Computed values

3 Au atoms clustered on an α-cristobalite SiO$_2$(101) surface having 4.9 single surface hydroxyls (one OH per Si) per nm², lowest total energy among the structures sampled, no cluster-surface reaction by DFT (PBEsol) (remark: the same calculation in r2SCAN+rVV10 missed its lab check; may include a change of the surface itself) -> energy to detach one atom as an isolated adatom 1.09 eV
Ni_5 on clean β-Si$_3$N$_4$(0001), lowest total energy among the structures sampled, no cluster-surface reaction by r²SCAN+rVV10 (remark: this method missed its lab check; an atom lies within the surface; the surface is metastable, as it has a lower form) -> energy to detach one atom as an isolated adatom -0.45 eV
Ag_6 on Si(111):CH$_3$, one CH$_3$ per outermost Si atom, lowest total energy among the structures sampled, no cluster-surface reaction by DFT (PBEsol) (remark: the same calculation in r2SCAN+rVV10 missed its lab check; the program warned about an electronic state) -> energy to detach one atom as an isolated adatom 2.45 eV
W6 cluster adsorbed on clean GaN(10-10), lowest total energy among the structures sampled, no cluster-surface reaction by r²SCAN+rVV10 (remark: this method missed its lab check; a larger cell may hold a lower, longer shape; rests on an intact structure that is metastable against reacting with the surface; the program warned about an electronic state; the flat form isn't level) -> energy to detach one atom as an isolated adatom 2.58 eV
adsorbed aluminum cluster of 6 atoms on graphene, lowest total energy among the structures sampled, no cluster-surface reaction by r²SCAN+rVV10 (remark: this method missed its lab check; a larger cell may hold a lower, longer shape; the program warned about an electronic state) -> energy to detach one atom as an isolated adatom 2.11 eV
a 3-atom Sn cluster on bare TiN(111), ending in Ti, lowest form found, unreacted with the surface by DFT (PBEsol) (remark: the same calculation in r2SCAN+rVV10 missed its lab check; a much lower form may have been missed; the program warned about an electronic state; the slab's magnetism may be an artefact) -> energy to detach one atom as an isolated adatom 0.27 eV, binding energy per atom against free atoms (positive if bound) 4.83 eV
3-atom W cluster on hydroxylated α-Al$_2$O$_3$(0001), with 15.3 bridging OH per nm², lowest total energy among the structures sampled, no cluster-surface reaction by r²SCAN+rVV10 (remark: this method missed its lab check; may include a change of the surface itself; rests on an intact structure that is metastable against reacting with the surface; the flat form isn't level) -> energy to detach one atom as an isolated adatom 4.24 eV
cluster of 5 Au atoms on Ir(111), lowest total energy among the structures sampled, no cluster-surface reaction by r²SCAN+rVV10 (remark: this method missed its lab check; a larger cell may hold a lower, longer shape) -> energy to detach one atom as an isolated adatom 0.37 eV
Nb_6 cluster on monolayer MoS$_2$, lowest total energy among the structures sampled, no cluster-surface reaction by DFT (PBEsol) (remark: the same calculation in r2SCAN+rVV10 missed its lab check; rests on an intact structure that is metastable against reacting with the surface) -> energy to detach one atom as an isolated adatom 3.47 eV, energy to split into adsorbed clusters of 4 and 2 atoms 3.69 eV, energy to split into adsorbed clusters of 3 and 3 atoms 3.24 eV
Mo4 cluster adsorbed on clean NiAl(110), lowest total energy among the structures sampled, no cluster-surface reaction by RPBE (remark: the same calculation in r2SCAN+rVV10 missed its lab check; rests on an intact structure that is metastable against reacting with the surface) -> energy to detach one atom as an isolated adatom 2.54 eV
cluster of 5 Sb atoms on W(110), lowest total energy among the structures sampled, no cluster-surface reaction by DFT (PBEsol) (remark: the same calculation in r2SCAN+rVV10 missed its lab check; a larger cell may hold a lower, longer shape) -> energy to detach one atom as an isolated adatom -0.06 eV
Sb_6 on clean β-Mo$_2$N(001), lowest total energy among the structures sampled, no cluster-surface reaction by r²SCAN+rVV10 (remark: this method missed its lab check; a much lower form may have been missed; the slab's magnetism may be an artefact) -> energy to detach one atom as an isolated adatom 0.76 eV